Simulation summary

Within LDA on r²SCAN+rVV10 geometries, a free-standing fluorite-type CeO$_{2}$ (Fm-3m) nanosheet with (100) faces and 6 cation layers (H$_{2}$O uptake: 2 per 29 Å² per face) (remark: not checked against measurements) is found to have an energy relative to the bulk cubic (fluorite, Fm-3m) phase and free H2O at 0 K of -85.4 meV per cation.